Simulation summary

NaNbO3 (space group Pna2_1), -1.5% (001) biaxial strain / DFT-LDA (remark: doubtful) / lattice constant c 7.862 Å / mean distance to the nearest neighbour 1.947 Å / shortest distance from Nb to its first shell of neighbours 1.827 Å / longest distance from Nb to its first shell of neighbours 2.177 Å / strain normal to the (001) plane 1.256 %
Zr2Ag (space group I4/mmm), +1% uniaxial strain parallel to [100] / DFT (PBE) / lattice constant c 12.01 Å / density 7.455 g/cm³ / mean distance to the nearest neighbour 3.039 Å / shortest distance from Ag to its first shell of neighbours 3.039 Å / longest distance from Ag to its first shell of neighbours 3.296 Å / mean transverse strain -0.348 % [expt.: unstrained Zr2Ag (MoSi2 type, I4/mmm): a = 3.246, c = 12.004 Å]
Ti2Mo2CN (space group I-4m2), +2.4% (100) biaxial strain / DFT (PBE) / lattice constant c 8.732 Å / density 6.570 g/cm³ / mean distance to the nearest neighbour 2.042 Å / shortest distance from N to its first shell of neighbours 2.060 Å / longest distance from N to its first shell of neighbours 2.174 Å / strain normal to the (100) plane -1.239 %
NbCrN2 (space group P4/mmm), -1.5% uniaxial strain along [100] / DFT (PBEsol) / lattice constant c 4.231 Å / density 7.485 g/cm³ / mean distance to the nearest neighbour 2.116 Å / shortest distance from Nb to its first shell of neighbours 2.116 Å / longest distance from Nb to its first shell of neighbours 2.129 Å / mean transverse strain 0.399 %
Si2GeSn (space group P3m1), +2.4% (10-10) biaxial strain / DFT (PBE) / lattice constant c 13.88 Å / density 3.977 g/cm³ / mean distance to the nearest neighbour 2.493 Å / shortest distance from Si to its first shell of neighbours 2.419 Å / longest distance from Si to its first shell of neighbours 2.598 Å / strain normal to the (10-10) plane -1.090 %
MnFePdNi5 (space group P4/mmm), -1.6% (100) biaxial strain / DFT (PBEsol) / lattice constant c 6.965 Å / density 9.486 g/cm³ / mean distance to the nearest neighbour 2.439 Å / shortest distance from Mn to its first shell of neighbours 2.534 Å / longest distance from Mn to its first shell of neighbours 2.592 Å / strain normal to the (100) plane 1.743 %
InGa6As7 (space group R3m), -1.6% (11-20) biaxial strain / DFT (PBEsol) / lattice constant c 68.38 Å / density 5.468 g/cm³ / mean distance to the nearest neighbour 2.434 Å / shortest distance from As to its first shell of neighbours 2.413 Å / longest distance from As to its first shell of neighbours 2.596 Å / strain normal to the (11-20) plane 0.998 %
W3MoO12 (space group I4mm), -0.75% (100) biaxial strain / DFT (PBEsol) / lattice constant c 7.817 Å / density 6.339 g/cm³ / mean distance to the nearest neighbour 1.823 Å / shortest distance from Mo to its first shell of neighbours 1.735 Å / longest distance from Mo to its first shell of neighbours 1.896 Å / strain normal to the (100) plane 0.115 %